{"compound": "bare WC(0001), ending in W versus methylated amorphous SiO2 (a model of SiOCH), with 2.8 Si-CH3 and 1.4 OH per nm²", "system": "initial uptake of tricarbonyl(2,3-dimethylbutadiene)ruthenium with no inhibitor, precursor at 10 Pa", "method": "transition-state theory on r2SCAN+rVV10 (no better than guessing on published processes)", "remark": "this method missed its lab check on sticking probabilities; first steps on ideal surfaces, not a film's selectivity; one patch of a glass that a learned potential made; the limits are for a further step that takes 1 s or no time; the slab may have a lower form; this approach missed its lab check on selectivity; uptake on SiOCH may be too low; uptake on WC(0001) may be too high", "lower limit of log10(uptake rate on WC(0001) / uptake rate on SiOCH) at 250 °C": 12.0, "lower limit of log10(uptake rate on WC(0001) / uptake rate on SiOCH) at 350 °C": 11.1, "upper limit of lg(R_WC(0001)/R_SiOCH) at T = 250 °C": 13.6, "upper limit of lg(R_WC(0001)/R_SiOCH) at T = 350 °C": 13.7}